Calculated properties

GGA-PBEsol run on Ta15Nb (space group Cmmm), Mo substituting for Ta (site 2 of 7), 1 in 45 finished: DOS near EF (about ±0.4 eV) = 1.306 states/eV per atom
r2SCAN+D3(BJ)-ATM run on In6ZrMg (space group P4/mmm), Cu atom occupying a Mg lattice site, 1 of 4 replaced finished: DOS near EF (about ±0.4 eV) = 0.419 states/eV per atom
GGA-PBEsol run on Nb4Ti4Si5Ge3 (space group Pm), Pb atom occupying a Si lattice site (site 3 of 5), 1 of 10 replaced finished: DOS near EF (about ±0.4 eV) = 0.567 states/eV per atom
HSE run on Cu4Sc3Si4 (space group C2/m) finished: DOS near EF (about ±0.4 eV) = 0.180 states/eV per atom
HSEsol run on Co2AgS4 (space group I41/amd), Se substituting for S, 1 in 16 finished: DOS near EF (about ±0.4 eV) = 0.313 states/eV per atom
r2SCAN+D3(BJ) run on SnAgNb4C2 (space group P-6m2), neutral Ag-on-Sn antisite, supercell size: 32 atoms finished: DOS near EF (about ±0.4 eV) = 0.473 states/eV per atom
r²SCAN run on Mg8In (space group I4/mmm) finished: DOS near EF (about ±0.4 eV) = 0.371 states/eV per atom
r2SCAN+SOC run on Zr2AlSi2 (space group P-1), Zn substituting for Al, 1 in 6 finished: DOS near EF (about ±0.4 eV) = 0.389 states/eV per atom
r²SCAN run on Co3WTi4 (space group P4/mmm) finished: DOS near EF (about ±0.4 eV) = 0.959 states/eV per atom
GGA-PBEsol run on BiIn2Ag9 (space group P4/mmm), neutral C in an interstitial position, supercell size: 24 atoms finished: DOS near EF (about ±0.4 eV) = 0.275 states/eV per atom
SG4 run on Pd2Y3 (space group R-3), Hf atom occupying an Y lattice site (10-fold site), 1 of 18 replaced finished: DOS near EF (about ±0.4 eV) = 1.022 states/eV per atom
r²SCAN run on MnCoLaSr2O7 (space group I4mm) finished: DOS near EF (about ±0.4 eV) = 0.213 states/eV per atom, near-EF spin polarization = -30.72 %, largest atomic spin magnetic moment = 2.882 μB